When tetragonal Sc5IrGa2 in I4/mcm is calculated with DFT (r2SCAN), the scandium 3d density of states at the Fermi energy per eV per scandium atom is 0.75, the iridium 5d density of states at the Fermi energy per eV per iridium atom is 0.27, the gallium 4s density of states at the Fermi energy per eV per gallium atom is 0.007 and the gallium 4p density of states at the Fermi energy per eV per gallium atom is 0.27.
We ran r2SCAN+rVV10 on rhombohedral Rb3U3NpS8 in R-3m and found that its uranium 6d density of states at the Fermi energy per eV per uranium atom is 0.15, its uranium 5f density of states at the Fermi energy per eV per uranium atom is 0.78, its neptunium 6d density of states at the Fermi energy per eV per neptunium atom is 0.12, its neptunium 5f density of states at the Fermi energy per eV per neptunium atom is 0.099 and its sulfur 3p density of states at the Fermi energy per eV per sulfur atom is 0.049.
When monoclinic Pd3Pt2Zn2 in C2/m is calculated with DFT (r2SCAN), the palladium 4d density of states at the Fermi energy per eV per palladium atom is 0.66, the platinum 5d density of states at the Fermi energy per eV per platinum atom is 0.58 and the zinc 3d density of states at the Fermi energy per eV per zinc atom is 0.008.
When Ti2CoIr2AgAl2 in P-4m2 is calculated with DFT (r2SCAN), the titanium 3d density of states at the Fermi energy per eV per titanium atom is 0.96, the cobalt 3d density of states at the Fermi energy per eV per cobalt atom is 0.40, the iridium 5d density of states at the Fermi energy per eV per iridium atom is 0.41, the silver 4d density of states at the Fermi energy per eV per silver atom is 0.19 and the aluminum 3p density of states at the Fermi energy per eV per aluminum atom is 0.38.
We ran DFT (r2SCAN) on tetragonal BaPdAuGaSn in P4/nmm and found that its tin 5p density of states at the Fermi energy per eV per tin atom is 0.43.
When orthorhombic Ca3Mg2In3 in Immm is calculated with DFT (r2SCAN), the calcium 3d density of states at the Fermi energy per eV per calcium atom is 0.34, the indium 5s density of states at the Fermi energy per eV per indium atom is 0.045 and the indium 5p density of states at the Fermi energy per eV per indium atom is 0.45.
We ran DFT (r2SCAN) on Ag4Zn4In in I4/mmm and found that its silver 4d density of states at the Fermi energy per eV per silver atom is 0.038, its zinc 3d density of states at the Fermi energy per eV per zinc atom is 0.005, its indium 5s density of states at the Fermi energy per eV per indium atom is 0.076 and its indium 5p density of states at the Fermi energy per eV per indium atom is 0.49.
We ran DFT (r2SCAN) on V5Fe in Cmmm and found that its vanadium 3d density of states at the Fermi energy per eV per vanadium atom is 0.84 and its iron 3d density of states at the Fermi energy per eV per iron atom is 0.43.
We ran DFT (r2SCAN) on orthorhombic LaIrPtAl5 in Imm2 and found that its lanthanum 5d density of states at the Fermi energy per eV per lanthanum atom is 0.38, its lanthanum 4f density of states at the Fermi energy per eV per lanthanum atom is 0.096, its iridium 5d density of states at the Fermi energy per eV per iridium atom is 0.34, its platinum 5d density of states at the Fermi energy per eV per platinum atom is 0.14 and its aluminum 3p density of states at the Fermi energy per eV per aluminum atom is 0.22.
We ran DFT (r2SCAN) on cubic CaPtP in P2_13 and found that its calcium 3d density of states at the Fermi energy per eV per calcium atom is 0.15, its platinum 5d density of states at the Fermi energy per eV per platinum atom is 0.13 and its phosphorus 3p density of states at the Fermi energy per eV per phosphorus atom is 0.17.
We ran DFT (r2SCAN) on tetragonal SrAu2In6 in P4/mmm and found that its strontium 4d density of states at the Fermi energy per eV per strontium atom is 0.39, its gold 5d density of states at the Fermi energy per eV per gold atom is 0.072, its indium 5s density of states at the Fermi energy per eV per indium atom is 0.12 and its indium 5p density of states at the Fermi energy per eV per indium atom is 0.38.
We ran DFT (r2SCAN) on orthorhombic Sc6Ag5Au in Cmmm and found that its scandium 3d density of states at the Fermi energy per eV per scandium atom is 0.88, its silver 4d density of states at the Fermi energy per eV per silver atom is 0.065 and its gold 5d density of states at the Fermi energy per eV per gold atom is 0.083.
When La6SbAs2P3 in C2/m is calculated with r2SCAN+rVV10, the lanthanum 5d density of states at the Fermi energy per eV per lanthanum atom is 0.035, the lanthanum 4f density of states at the Fermi energy per eV per lanthanum atom is 0.009, the antimony 5s density of states at the Fermi energy per eV per antimony atom is 0.00, the antimony 5p density of states at the Fermi energy per eV per antimony atom is 0.090, the arsenic 4s density of states at the Fermi energy per eV per arsenic atom is 0.00 and the arsenic 4p density of states at the Fermi energy per eV per arsenic atom is 0.026.
When tetragonal CaScAs in I4/mmm is calculated with DFT (r2SCAN), the calcium 3d density of states at the Fermi energy per eV per calcium atom is 0.36, the scandium 3d density of states at the Fermi energy per eV per scandium atom is 0.87, the arsenic 4s density of states at the Fermi energy per eV per arsenic atom is 0.005 and the arsenic 4p density of states at the Fermi energy per eV per arsenic atom is 0.048.
When tetragonal Mg4PtCu in I422 is calculated with DFT (r2SCAN), the platinum 5d density of states at the Fermi energy per eV per platinum atom is 0.17 and the copper 3d density of states at the Fermi energy per eV per copper atom is 0.052.
We ran DFT (r2SCAN) on hexagonal Mg2AuAl3 in P6_3/mmc and found that its gold 5d density of states at the Fermi energy per eV per gold atom is 0.059 and its aluminum 3p density of states at the Fermi energy per eV per aluminum atom is 0.20.
When YFe5B2 in Immm is calculated with DFT (r2SCAN), the yttrium 4d density of states at the Fermi energy per eV per yttrium atom is 0.34, the iron 3d density of states at the Fermi energy per eV per iron atom is 0.39 and the boron 2p density of states at the Fermi energy per eV per boron atom is 0.20.
We ran DFT (r2SCAN) on rhombohedral Zr2BiAs in R3m and found that its zirconium 4d density of states at the Fermi energy per eV per zirconium atom is 0.16, its bismuth 6s density of states at the Fermi energy per eV per bismuth atom is 0.001, its bismuth 6p density of states at the Fermi energy per eV per bismuth atom is 0.016, its arsenic 4s density of states at the Fermi energy per eV per arsenic atom is 0.00 and its arsenic 4p density of states at the Fermi energy per eV per arsenic atom is 0.006.
When tetragonal Ca5Au2Cd in I4/mcm is calculated with DFT (r2SCAN), the calcium 3d density of states at the Fermi energy per eV per calcium atom is 0.57, the gold 5d density of states at the Fermi energy per eV per gold atom is 0.034 and the cadmium 4d density of states at the Fermi energy per eV per cadmium atom is 0.006.
When rhombohedral Sc2MgPt4Ga in R-3m is calculated with DFT (r2SCAN), the scandium 3d density of states at the Fermi energy per eV per scandium atom is 0.47, the platinum 5d density of states at the Fermi energy per eV per platinum atom is 0.28, the gallium 4s density of states at the Fermi energy per eV per gallium atom is 0.099 and the gallium 4p density of states at the Fermi energy per eV per gallium atom is 0.37.
We ran DFT (r2SCAN) on orthorhombic SrNiGe2 in Cmcm and found that its strontium 4d density of states at the Fermi energy per eV per strontium atom is 0.36, its nickel 3d density of states at the Fermi energy per eV per nickel atom is 0.66, its germanium 4s density of states at the Fermi energy per eV per germanium atom is 0.060 and its germanium 4p density of states at the Fermi energy per eV per germanium atom is 0.39.
We ran DFT (r2SCAN) on tetragonal SrLaIn2 in P4/mmm and found that its strontium 4d density of states at the Fermi energy per eV per strontium atom is 0.36, its lanthanum 5d density of states at the Fermi energy per eV per lanthanum atom is 0.95, its lanthanum 4f density of states at the Fermi energy per eV per lanthanum atom is 0.094, its indium 5s density of states at the Fermi energy per eV per indium atom is 0.028 and its indium 5p density of states at the Fermi energy per eV per indium atom is 0.43.
We ran r2SCAN+rVV10 on CrSbTe4 in C2/m and found that its chromium 3d density of states at the Fermi energy per eV per chromium atom is 0.26, its antimony 5s density of states at the Fermi energy per eV per antimony atom is 0.11, its antimony 5p density of states at the Fermi energy per eV per antimony atom is 0.11, its tellurium 5s density of states at the Fermi energy per eV per tellurium atom is 0.011 and its tellurium 5p density of states at the Fermi energy per eV per tellurium atom is 0.61.
We ran DFT (r2SCAN) on orthorhombic ZrCuZn2 in Cmcm and found that its zirconium 4d density of states at the Fermi energy per eV per zirconium atom is 1.16, its copper 3d density of states at the Fermi energy per eV per copper atom is 0.096 and its zinc 3d density of states at the Fermi energy per eV per zinc atom is 0.014.
When tetragonal Y3MnPt12 in P4/mmm is calculated with DFT (r2SCAN), the yttrium 4d density of states at the Fermi energy per eV per yttrium atom is 0.27, the manganese 3d density of states at the Fermi energy per eV per manganese atom is 0.29 and the platinum 5d density of states at the Fermi energy per eV per platinum atom is 0.84.
We ran DFT (r2SCAN) on orthorhombic FeNi2Au in Pmmm and found that its iron 3d density of states at the Fermi energy per eV per iron atom is 0.42, its nickel 3d density of states at the Fermi energy per eV per nickel atom is 0.47 and its gold 5d density of states at the Fermi energy per eV per gold atom is 0.10.
When monoclinic Ba2Mg3Pd2 in C2/m is calculated with DFT (r2SCAN), the barium 5d density of states at the Fermi energy per eV per barium atom is 0.84 and the palladium 4d density of states at the Fermi energy per eV per palladium atom is 0.11.
We ran DFT (r2SCAN) on tetragonal ordered YPd2Ga1.5Al0.5 in P-4m2 and found that its yttrium 4d density of states at the Fermi energy per eV per yttrium atom is 0.90, its palladium 4d density of states at the Fermi energy per eV per palladium atom is 0.26, its gallium 4s density of states at the Fermi energy per eV per gallium atom is 0.035, its gallium 4p density of states at the Fermi energy per eV per gallium atom is 0.60 and its aluminum 3p density of states at the Fermi energy per eV per aluminum atom is 0.70.
When monoclinic AgCoSe4 in P2/m is calculated with DFT (r2SCAN), the cobalt 3d density of states at the Fermi energy per eV per cobalt atom is 0.25, the silver 4d density of states at the Fermi energy per eV per silver atom is 0.11 and the selenium 4p density of states at the Fermi energy per eV per selenium atom is 0.20.
When orthorhombic Nb2Ru5Ir in Pbam is calculated with DFT (r2SCAN), the niobium 4d density of states at the Fermi energy per eV per niobium atom is 0.57, the ruthenium 4d density of states at the Fermi energy per eV per ruthenium atom is 1.04 and the iridium 5d density of states at the Fermi energy per eV per iridium atom is 0.65.
When tetragonal Sr4Pd4Si in P4_2/n is calculated with DFT (r2SCAN), the strontium 4d density of states at the Fermi energy per eV per strontium atom is 0.42, the palladium 4d density of states at the Fermi energy per eV per palladium atom is 0.15 and the silicon 3p density of states at the Fermi energy per eV per silicon atom is 0.62.
When cubic Y6HfS8 in Fm-3m is calculated with DFT (r2SCAN), the yttrium 4d density of states at the Fermi energy per eV per yttrium atom is 0.61, the hafnium 5d density of states at the Fermi energy per eV per hafnium atom is 1.63 and the sulfur 3p density of states at the Fermi energy per eV per sulfur atom is 0.080.